Computed values

1. Ga4TeSe2S in P3m1, neutral Se vacancy (site 1 of 2), 32-atom cell, from the pure elements: PBE+D3(BJ) formation energy 3.00 eV
2. Ga$_{2}$SSe in P$\bar{6}$m2, neutral interstitial F, periodic cell with 32 atoms: PBE+D3(BJ) largest displacement magnitude among host-lattice atoms 0.739 angstrom
3. BrKO$_{3}$ in R3m, (11$\bar{2}$0)-oriented surface, 18.1 Å thick layer: HSE06 valence band maximum below the vacuum level 7.32 eV
4. CoFeSiV in F$\bar{4}$3m: SevenNet-0 (machine-learned potential) ΔH$_{f}$ -0.49 eV atom⁻¹
5. Hg$_{3}$Mg$_{5}$ in P6$_{3}$/mcm, neutral Hg-on-Mg antisite defect (8-fold site), Mg-rich case, periodic cell with 32 atoms: PBE formation energy 1.03 eV
6. AlCo$_{2}$O$_{4}$ spinel: MACE-MPA-0 (machine-learned potential) volume 10.1 A^3/atom
7. CN$_{5}$Ti$_{6}$ in Cmmm: r2SCAN volume 9.6 A^3/atom
8. OTi$_{3}$ in P$\bar{3}$1c, O-site Cl (site 1 of 2), site fraction 1/12: r2SCAN+rVV10 substitution energy 5.34 eV
9. ThCl4 in I41/amd, (110) surface, 9.0 Å film: PBEsol CBM depth below vacuum 4.42 eV
10. Ge$_{6}$Si$_{5}$Sn in Pmm2: PBEsol a-axis length 3.980 angstrom, b lattice parameter 11.96 angstrom, lattice parameter c 5.614 angstrom
11. pyrite-type PtP2 in Pa-3, (001) surface, 5.7 Å film: RPBE valence band maximum below the vacuum level 5.30 eV
12. geikielite (MgTiO3) in R-3, (0001) surface, 18.5 Å film: r2SCAN valence band maximum below the vacuum level 6.01 eV